| formula | symmetry | system | method | remark | result |
|---|---|---|---|---|---|
| Sr₄Sb₂O | I4mm, no. 107 | under uniaxial strain of +2% in the [001] direction, other dimensions fixed | r2SCAN | without LO-TO splitting | highest optical phonon frequency at Γ 288 cm⁻¹ |
| GdSiO | C2/m | +1% uniaxial strain along [11-20] | r2SCAN | - | highest Γ-point phonon frequency of the simulation cell 496.1 cm⁻¹; largest local magnetic moment (spin contribution) 6.906 Bohr magnetons; strain energy Es 0.922 meV atom⁻¹; uniaxial stress σ (positive in tension) 1.658 GPa |
| Y₄O₄IBr₃ | Cm, no. 8 | - | HSE06+D3(BJ) | - | electron effective mass m* 1.15 m_e |
| LiAgSc2Se3Te | P1 | - | r2SCAN+SOC | - | calculated smallest direct gap 2.211 eV |
| Zr₂Se | P6₃/mmc, no. 194 | +0.5% (11-20) biaxial strain | GFN1-xTB (tight binding) | doubtful: it relaxed to a cell whose proportions differ from the given one's by over 8%; without LO-TO splitting | highest optical phonon frequency at Γ 148 cm⁻¹ |
| ScYO₂ | R-3m, no. 166 | - | r2SCAN | - | calculated energy gap 0.00 eV |
| Ca₃SeC₃ | P-6m2, no. 187 | - | PBEsol | - | reciprocal of the direction-averaged inverse hole effective mass 0.596 m_e; shear modulus (VRH average) 31.27 GPa; Hill-averaged Young's modulus 80.72 GPa; elastic constant C11 114.7 GPa; elastic constant C12 64.85 GPa |
| La₄PAsSb₂ | P2/m, no. 10 | - | PET-OMAD-S (machine-learned potential) | without LO-TO splitting | highest optical phonon frequency at Γ 193 cm⁻¹ |
| Cd₃Ca₂SrO₆ | C2/m, no. 12 | - | r2SCAN | - | electron effective mass m* 0.30 m_e |
| GaAl₃S₄F₄ | P3m1, no. 156 | - | HSE06+D3 | - | average volume per atom 19.6 Å³ per atom |
| AuTa₂ | I4/mcm, no. 140 | cell parameters taken from Zr₂Au | PBEsol | - | ρλ along the c-axis 11.12 10⁻¹⁶ Ω m² |
| SrVF6 | R-3m | +2% biaxial strain in the (11-20) plane, other dimensions held | LDA+U | - | magnetic moment 0.12 μB per atom |
| Ti₃TaCN₃ | P4mm, no. 99 | - | PET-OMat-S (machine-learned potential) | - | elastic constant C44 137.2 GPa; VRH Poisson's ratio 0.251; longitudinal acoustic velocity (polycrystalline average) 7.950 km/s; vt (polycrystal) 4.582 km/s; θD from elastic constants 700.6 K |
| ZnHgCd₂Te₄ | P-4m2, no. 115 | - | HSE06 | - | calculated energy gap 1.16 eV |
| SnCdCu₂S₂Se₂ | Fmm2, no. 42 | - | PBEsol | - | average volume per atom 22.3 Å³ per atom |
| InAg₂Y₃ | P4/mmm, no. 123 | - | PBEsol | - | average volume per atom 23.9 Å³ per atom |
| IrKRb₂O₆ | Fm-3m, no. 225 | - | SevenNet-0 (machine-learned potential) | - | compression modulus 32 GPa |
| PbHfO₄ | Pmmm, no. 47 | cell parameters taken from HfSnO₄ | r2SCAN | - | calculated smallest direct gap 1.474 eV |
| RbNiAsF6 | P3 | on the lattice of RbNiSbF6 | PBEsol0 | - | calculated energy gap 6.11 eV |
| Ge₄Si₃C | Pm, no. 6 | -3.6% biaxial strain parallel to (100), zero out-of-plane strain | SG4 | - | density of electronic states g(E) within roughly 0.2 eV on either side of the Fermi level 0.195 states/eV per atom; strain energy Es 32.72 meV atom⁻¹; average in-plane stress (σxx + σyy)/2 (tensile > 0) -8.134 GPa |
| Al₂BaSiSe₆ | P1, no. 1 | +2.4% (010) biaxial strain | MACE-MPA-0 (machine-learned potential) | - | average volume per atom 28.5 Å³ per atom |
| AlInLi₂Se₄ | I-4, no. 82 | - | HISS | - | reciprocal of the direction-averaged inverse hole effective mass 0.638 m_e; shear modulus (VRH average) 18.39 GPa; Hill-averaged Young's modulus 47.70 GPa; elastic constant C11 53.91 GPa; elastic constant C12 26.58 GPa; elastic constant C13 34.10 GPa |
| CdS | R3m | +2.25% biaxial strain in the (0001) plane | Stillinger-Weber (force field) | - | strain energy Es 10.35 meV atom⁻¹; average in-plane stress (σxx + σyy)/2 (tensile > 0) 2.897 GPa |
| ZrAuIn | F-43m | -2.25% biaxial strain in the (111) plane, other dimensions held | PBEsol | - | strain energy Es 21.53 meV atom⁻¹; average in-plane stress (σxx + σyy)/2 (tensile > 0) -7.204 GPa |
| InSnAu₄ | Cmmm, no. 65 | - | r2SCAN | - | average volume per atom 19.8 Å³ per atom |
| Cu3Au-type TiPt₃ | - | - | PBEsol | - | average Fermi velocity 2.447 10⁵ m/s |
| Pt₈Co | I4/mmm, no. 139 | -0.75% (001) biaxial strain | r2SCAN | - | magnetic moment 0.45 μB per atom |
| InGa4P2Sb3 | I-4m2 | - | r2SCAN | without LO-TO splitting | highest optical phonon frequency at Γ 323 cm⁻¹ |
| GaIn₅P₅As | P3m1, no. 156 | +2% biaxial strain parallel to (11-20), zero out-of-plane strain | r2SCAN | - | calculated energy gap 0.28 eV |
| PbCaF₆ | Fm-3m, no. 225 | - | GW (G0W0@r2SCAN) | - | calculated energy gap 7.50 eV |
| SnSi2 | I-4m2 | -2% biaxial strain in the (001) plane | evGW0@r2SCAN | - | calculated energy gap 0.65 eV |
| Cd₃Mg₃S₄Se₂ | P4mm, no. 99 | - | PBEsol | - | elastic constant C13 45.48 GPa; elastic constant C33 138.9 GPa; elastic constant C44 38.64 GPa; VRH Poisson's ratio 0.268; longitudinal acoustic velocity (polycrystalline average) 5.170 km/s; vt (polycrystal) 2.913 km/s |